formula, functional, result
fourfold-coordinated O adjacent to Nb and Ga in Y2O3 at Δμ(O) = −3 eV, "VASP (PBEsol, Makov-Payne)", relaxation energy (1st e⁻) 0.918 eV; optical trap depth of the first electron 1.92 eV; effective electron correlation energy U 0.480 eV
threefold vacancy beside La in HfO2 at Δμ(O) = −2 eV, "Our DFT code (r2SCAN, Freysoldt)", relaxation energy (1st e⁻) 0.901 eV; optical trap depth of the first electron 2.58 eV; binding energy 1.16 eV
threefold vacancy beside Ge in ZrO2 at Δμ(O) = −2 eV, "Our DFT code (r2SCAN, Freysoldt)", relaxation energy (1st e⁻) 1.54 eV; optical trap depth of the first electron 3.18 eV; effective electron correlation energy U -0.468 eV; binding energy 0.496 eV